Simulation summary

[r²SCAN] Y at the Σ7 (21-30)[0001] symmetric tilt grain boundary in hcp Ru, substituting on the most compressed Ru site, one solute atom per 0.61 nm² (remark: this method missed its lab check): segregation energy relative to a substitutional site in bulk Ru (negative = favorable segregation) = -0.55 eV